Simulation summary

At the GGA-PBEsol level, Bi3O4Cl [P4/mmm] shows a formation enthalpy of -1.33 eV atom⁻¹.
At the SevenNet-0 (machine-learned potential) level, Cs2RhBr5 [P4/mmm] shows a formation enthalpy of -1.26 eV atom⁻¹.
According to GGA-PBEsol, BiSbSe3 [P-1] has a formation enthalpy of -0.28 eV atom⁻¹.
According to DFT-LDA, Mg2PbZnTe4 [Pm] (remark: doubtful: it includes the strain energy of another functional's geometry) has a formation enthalpy of -0.48 eV atom⁻¹.
At the r²SCAN level, Ca2HfO4 [I4/mmm] (remark: doubtful) shows a formation enthalpy of -3.38 eV atom⁻¹.
At the r²SCAN level, CaMn2NP [Cmcm] (remark: doubtful) shows a formation enthalpy of -0.82 eV atom⁻¹.
According to TM, BiInSb2Te6 [C2] (C2 order with 54% unlike pairs) (remark: doubtful: it includes the strain energy of another functional's geometry) has a formation enthalpy of -0.08 eV atom⁻¹.
According to PET-OMat-S (machine-learned potential), LuCo2In [Pmma] has a formation enthalpy of -0.25 eV atom⁻¹.
At the PET-OMAD-S (machine-learned potential) level, Ca2Se3 [P-1] shows a formation enthalpy of -1.51 eV atom⁻¹.
According to PET-MAD-S 1.6 (machine-learned potential), WPd [P4/nmm] has a formation enthalpy of 0.07 eV atom⁻¹.
At the rMS-RPBEl level, Mg2Sc6N [Fm-3m] shows a formation enthalpy of -0.40 eV atom⁻¹.
At the vdW-DF-cx level, Cs3GaF6 [I4/mmm] (remark: doubtful: it includes the strain energy of another functional's geometry) shows a formation enthalpy of -3.06 eV atom⁻¹.
According to r2SCAN+rVV10, TiCo2Al5 [I4/mmm] has a formation enthalpy of -0.48 eV atom⁻¹.
According to MACE-MPA-0 (machine-learned potential), ZnInGeAs3 [Cm] has a formation enthalpy of -0.17 eV atom⁻¹.
At the PBEsol+D3(BJ) level, HgZn5Te6 [P3m1] (remark: doubtful: it includes the strain energy of another functional's geometry) shows a formation enthalpy of -0.25 eV atom⁻¹.
At the r2SCAN+rVV10 level, AuPd4In [Cmmm] shows a formation enthalpy of -0.34 eV atom⁻¹.
At the RPA@r2SCAN level, MoAg [R-3m] shows a formation enthalpy of 0.50 eV atom⁻¹.
At the TM level, Ga2Bi2Se5 [P-3m1] (remark: doubtful: it includes the strain energy of another functional's geometry) shows a formation enthalpy of -0.37 eV atom⁻¹.
According to r²SCAN, Ca2NiPdO6 [R-3] (R-3 order with 100% unlike pairs) has a formation enthalpy of -1.74 eV atom⁻¹.
According to GGA-PBEsol, Hf2Co4MgZn [Amm2] has a formation enthalpy of -0.24 eV atom⁻¹.
At the GGA-PBEsol level, Sn3Cd4SeTe6 [C2/m] shows a formation enthalpy of -0.30 eV atom⁻¹.
At the PET-OMat-S (machine-learned potential) level, Au3Te6BrCl2 [P1] shows a formation enthalpy of -0.33 eV atom⁻¹.
According to WC, Pd4PtSe [C2/m] (remark: doubtful: it includes the strain energy of another functional's geometry) has a formation enthalpy of -0.03 eV atom⁻¹.
At the r2SCAN+rVV10 level, CoNi2Rh3Al6 [Pm] (remark: doubtful: it includes the strain energy of another functional's geometry) shows a formation enthalpy of -0.87 eV atom⁻¹.
According to PBEsol+SOC, TiRu3 [Pm-3m] has a formation enthalpy of -0.18 eV atom⁻¹.
When PbSO3 (phase not stated) is measured, the formation enthalpy is -669.9 kJ/mol, or -1.389 eV/atom (298 K). According to TPSS, scotlandite (PbSO3) has a formation enthalpy of -1.28 eV atom⁻¹.
At the SevenNet-0 (machine-learned potential) level, TiNbPt14 [P-1] shows a formation enthalpy of -0.42 eV atom⁻¹.
At the SOGGA level, V3Re4Si [Pmmm] (remark: doubtful: it includes the strain energy of another functional's geometry) shows a formation enthalpy of -0.36 eV atom⁻¹.
At the r2SCAN+rVV10 level, Hf4Ni3 [P6/mmm] shows a formation enthalpy of -0.25 eV atom⁻¹.
At the r²SCAN level, Mg2IrRhZn4 [Amm2] shows a formation enthalpy of -0.27 eV atom⁻¹.
At the PET-OMat-S (machine-learned potential) level, MnPb3S2Te2 [R-3m] shows a formation enthalpy of -0.37 eV atom⁻¹.
At the r2SCAN+D3(BJ) level, Hf2VTe6 [C2/m] shows a formation enthalpy of -0.77 eV atom⁻¹.